Simulation summary

Formula & Space group & Theory & Remark & In$_{4}$N$_{3}$As–Ga$_{4}$N$_{3}$As mixing energy (Cm endmembers as reference) [meV/atom] \\
\hline
InGa$_{3}$N$_{3}$As & Cm, monoclinic & PET-OMAD-S (machine-learned potential) & doubtful: the cell and its end members may not have kept one structure & 48.17 \\